We ran DD-PBE0 on HSE06 geometries on a Pt_Ti center in rutile (TiO2) (charge -1, spin 1/2, about D2h symmetry, nucleus: Ti with 6 O at 1.88 to 1.99 Å, 3.58 Å from the atom with the most spin, mean of 4 alike) (remark: not checked against measurements) and found that its e²qQ/h of ⁴⁷Ti is -25.2 MHz.
We ran PBEsol on HSE06 geometries on Si on C's site next to Ti on Si's site in 4H-SiC in P63mc (4H polytype, charge -1, spin 1/2, on the quasi-cubic site of C and the quasi-cubic site of Si, about Cs symmetry, nucleus: Ti with 4 C at 1.98 to 2.36 Å and 3 Si at 2.35 to 2.64 Å, part of the defect and with the most spin) (remark: not checked against measurements) and found that its e²qQ/h of ⁴⁷Ti is -7.90 MHz.